First-principles data

Within MACE-MPA-0 (machine-learned potential), gadolinium scandium oxide (GdScO3) [P63/mmc, no. 194] is found to have a B_0 of 142 GPa. PbMgSn2Se4 [Cmmm, no. 65] was studied in MACE-MPA-0 (machine-learned potential), where its B_0 equals 49 GPa. Lu2RuIr [Fm-3m, no. 225] was studied in MACE-MPA-0 (machine-learned potential), where its B_0 equals 137 GPa. In2Al4Sb3As3 [P3m1] was studied in PET-OMat-S (machine-learned potential), where its B_0 equals 48 GPa. PbCdSn2Te4 [I4/mmm] was studied in SevenNet-0 (machine-learned potential), where its B_0 equals 40 GPa. Within r2SCAN, ScTiSnN [P-3m1, no. 164] is found to have a B_0 of 131 GPa. Within Stillinger-Weber (force field), Hg2SeTe [R3m, no. 160] is found to have a B_0 of 46 GPa. Within PET-MAD-S 1.6 (machine-learned potential), Sc3InAlN5 [R3m, no. 160] is found to have a B_0 of 209 GPa. Within r2SCAN, trinickel tetraselenide (Ni3Se4) [Fd-3m, no. 227] is found to have a B_0 of 105 GPa. Mg3ZnO4 [Cmmm, no. 65] was studied in PET-OMat-S (machine-learned potential), where its B_0 equals 152 GPa. SrCaPd2Cd4Si2 [C2, no. 5] was studied in PET-OMAD-S (machine-learned potential), where its B_0 equals 66 GPa. Within PBEsol, MnFe2 [Cmcm, no. 63] is found to have a B_0 of 323 GPa.